Calculated properties

* Ga3PSb2 (P3m1), Ge substituting for Ga (next to 1 P and 3 Sb), 16.7% Ge: GGA-PBEsol lattice parameter a 4.224 Å, c-axis lattice parameter 10.12 Å, mean dopant-site bond length (CN = 4) 2.564 Å, per-atom volume change ΔV/V0 1.561 %
* AlIn3O4 (Amm2): GGA-PBEsol shear modulus (VRH average) 25.46 GPa, VRH Young's modulus 70.16 GPa, highest Γ-point phonon frequency of the simulation cell 634.1 cm^-1, mixing enthalpy with respect to I4/mmm InO and I4/mmm AlO -19.45 meV per atom, Poisson's ratio (Voigt–Reuss–Hill average) 0.378, longitudinal wave speed cL in a polycrystal 4.900 km s⁻¹